With DFT-LDA, we obtain for antipolar orthorhombic Pbca Hf0.5Zr0.5O2 with cation fractions of 6.25% gallium and 6.25% phosphorus (stress-free, one quasi-random Hf14Zr14Ga2P2O64 cell) (remark: not checked against measurements) an energy relative to the polar Pca21 phase of 23.6 meV per formula unit.

With DFT-LDA, we obtain for the P21/c monoclinic phase of ZrO2 with Ge dopants on 3.12% of cation sites and Ti co-dopants on 3.12% (stress-free, one quasi-random Zr30GeTiO64 cell) (remark: not checked against measurements) an energy relative to the polar Pca21 phase of -39.7 meV per formula unit.

Calculations on monoclinic (P21/c) Hf0.5Zr0.5O2 with Al on 6.25% of the cation sites and W on 3.12% of the cation sites (stress-free, one quasi-random Zr15Hf14Al2WO64 cell) with HSE06 on r²SCAN+rVV10 geometries (remark: not checked against measurements) yield an energy relative to the polar Pca21 phase of -61.0 meV per formula unit.

Calculations on lanthanum–silicon co-doped tetragonal HfO2 (P42/nmc), on 12.5% and 6.25% of cation sites respectively, with 3.12% of O sites vacant as compensation (stress-free, one quasi-random Hf26La4Si2O62 cell) with DFT (PBEsol) (remark: the same calculation in r2SCAN+rVV10 missed its lab check; the tetragonal cell is distorted, and is tetragonal only on average) yield an energy relative to the polar Pca21 phase of -49.7 meV per formula unit.

With DFT (PBEsol), we obtain for non-polar orthorhombic (Pbcn) HfO2 with Y on 6.25% of the cation sites and H on 3.12% of the anion sites (stress-free, one quasi-random Hf30Y2O62H2 cell) (remark: not checked against measurements) an energy relative to the polar Pca21 phase of 80.2 meV per formula unit.

Calculations on the P21/c monoclinic phase of ZrO2 with Si dopants on 3.12% of cation sites and Ti co-dopants on 3.12% (stress-free, one quasi-random Zr30SiTiO64 cell) with DFT (PBEsol) (remark: not checked against measurements; the polar phase is strongly distorted) yield an energy relative to the polar Pca21 phase of -50.5 meV per formula unit.

Calculations on Tm-substituted Pbca Hf0.5Zr0.5O2 (antipolar orthorhombic), Tm/(all cations) = 12.5%, compensating O vacancy site fraction = 3.12% (stress-free, one quasi-random Hf14Zr14Tm4O62 cell) with HSE06 on r²SCAN+rVV10 geometries (remark: not checked against measurements) yield an energy relative to the polar Pca21 phase of 0.6 meV per formula unit.

Calculations on monoclinic (P21/c) HfO2 with Al on 12.5% of the cation sites, Si on 6.25% of the cation sites and compensating vacancies on 3.12% of the O sites (stress-free, one quasi-random Hf26Al4Si2O62 cell) with r²SCAN+rVV10 (remark: not checked against measurements) yield an energy relative to the polar Pca21 phase of -77.9 meV per formula unit.

Calculations on charge-compensated K-doped tetragonal HfO2 (P42/nmc) with K on 6.25% of cation sites and vacancies on 4.69% of O sites (stress-free, one quasi-random Hf30K2O61 cell) with DFT (PBEsol) (remark: the same calculation in r2SCAN+rVV10 missed its lab check; the polar phase is strongly distorted; the tetragonal cell is distorted, and is tetragonal only on average) yield an energy relative to the polar Pca21 phase of -53.8 meV per formula unit.

Calculations on charge-compensated Sr-doped tetragonal Hf0.75Zr0.25O2 (P42/nmc) with Sr on 6.25% of cation sites and vacancies on 3.12% of O sites (stress-free, one quasi-random Hf23Zr7Sr2O62 cell) with DFT-LDA (remark: the same calculation in r2SCAN+rVV10 missed its lab check; the tetragonal cell is distorted, and is tetragonal only on average) yield an energy relative to the polar Pca21 phase of -25.8 meV per formula unit.

With r2SCAN meta-GGA, we obtain for Gd/F co-substituted tetragonal HfO2 of space group P42/nmc, with Gd on 6.25% of cation sites and F on 3.12% of anion sites (stress-free, one quasi-random Hf30Gd2O62F2 cell) (remark: the same calculation in r2SCAN+rVV10 missed its lab check) an energy relative to the polar Pca21 phase of 68.0 meV per formula unit.

With r2SCAN meta-GGA, we obtain for antipolar orthorhombic Pbca HfO2 with cation fractions of 3.12% strontium and 3.12% molybdenum (stress-free, one quasi-random Hf30SrMoO64 cell) (remark: not checked against measurements) an energy relative to the polar Pca21 phase of -16.0 meV per formula unit.

With HSE06 on r²SCAN+rVV10 geometries, we obtain for charge-compensated Tb-doped tetragonal ZrO2 (P42/nmc) with Tb on 6.25% of cation sites and vacancies on 1.56% of O sites (stress-free, one quasi-random Zr30Tb2O63 cell) (remark: the same calculation in r2SCAN+rVV10 missed its lab check) an energy relative to the polar Pca21 phase of 5.4 meV per formula unit.

With r²SCAN+rVV10, we obtain for P42/nmc tetragonal ZrO2 containing 12.5% lanthanum and 6.25% tungsten on the metal sites (stress-free, one quasi-random Zr26La4W2O64 cell) (remark: this method missed its lab check; the tetragonal cell is distorted, and is tetragonal only on average) an energy relative to the polar Pca21 phase of -35.8 meV per formula unit.

Calculations on antipolar orthorhombic (Pbca) HfO2 with Al on 3.12% of the cation sites and P on 3.12% of the cation sites (stress-free, one quasi-random Hf30AlPO64 cell) with HSE06 on r²SCAN+rVV10 geometries (remark: not checked against measurements; a more distorted form of the stress-free polar phase is lower) yield an energy relative to the polar Pca21 phase of 2.5 meV per formula unit.

With r²SCAN+rVV10, we obtain for antipolar orthorhombic (Pbca) HfO2 with Ba on 3.12% of the cation sites and Mo on 3.12% of the cation sites (stress-free, one quasi-random Hf30BaMoO64 cell) (remark: not checked against measurements) an energy relative to the polar Pca21 phase of -23.1 meV per formula unit.

With r2SCAN meta-GGA, we obtain for antipolar orthorhombic Pbca ZrO2 with cation fractions of 6.25% calcium and 6.25% tungsten (stress-free, one quasi-random Zr28Ca2W2O64 cell) (remark: not checked against measurements) an energy relative to the polar Pca21 phase of -8.3 meV per formula unit.

Calculations on antipolar orthorhombic Pbca Hf0.5Zr0.5O2 with cation fractions of 3.12% barium and 3.12% tungsten (stress-free, one quasi-random Hf15Zr15BaWO64 cell) with r²SCAN+rVV10 (remark: not checked against measurements) yield an energy relative to the polar Pca21 phase of -20.4 meV per formula unit.

Calculations on charge-compensated Y-doped tetragonal Hf0.25Zr0.75O2 (P42/nmc) with Y on 12.5% of cation sites and vacancies on 3.12% of O sites (stress-free, one quasi-random Zr21Hf7Y4O62 cell) with r2SCAN meta-GGA (remark: the same calculation in r2SCAN+rVV10 missed its lab check; a more distorted form of the stress-free polar phase is lower) yield an energy relative to the polar Pca21 phase of -39.5 meV per formula unit.

With DFT-LDA, we obtain for P42/nmc tetragonal HfO2 containing 6.25% scandium and 6.25% phosphorus on the metal sites (stress-free, one quasi-random Hf28Sc2P2O64 cell) (remark: the same calculation in r2SCAN+rVV10 missed its lab check; the tetragonal cell is distorted, and is tetragonal only on average) an energy relative to the polar Pca21 phase of -80.1 meV per formula unit.

Calculations on Ho-substituted Pbca Hf0.5Zr0.5O2 (antipolar orthorhombic), Ho/(all cations) = 12.5%, compensating O vacancy site fraction = 3.12% (stress-free, one quasi-random Hf14Zr14Ho4O62 cell) with r²SCAN+rVV10 (remark: not checked against measurements) yield an energy relative to the polar Pca21 phase of -2.2 meV per formula unit.

Calculations on scandium and molybdenum co-doped o-HfO2 (Pbcn), dopant contents 12.5% Sc and 6.25% Mo of cation sites (stress-free, one quasi-random Hf26Sc4Mo2O64 cell) with DFT-LDA (remark: not checked against measurements) yield an energy relative to the polar Pca21 phase of 91.0 meV per formula unit.

With DFT-LDA, we obtain for tetragonal (P42/nmc) HfO2 with Y on 6.25% of the cation sites and P on 6.25% of the cation sites (stress-free, one quasi-random Hf28Y2P2O64 cell) (remark: the same calculation in r2SCAN+rVV10 missed its lab check; the tetragonal cell is distorted, and is tetragonal only on average) an energy relative to the polar Pca21 phase of -98.2 meV per formula unit.

Calculations on HfO2 (orthorhombic, Pbcn, non-polar) with 3.12% of the cations replaced by Mg, 1.56% of the O sites emptied to compensate and 1.56% of the O sites left vacant uncompensated (stress-free, one quasi-random Hf31MgO62 cell) with DFT (PBEsol) (remark: not checked against measurements) yield an energy relative to the polar Pca21 phase of 84.5 meV per formula unit.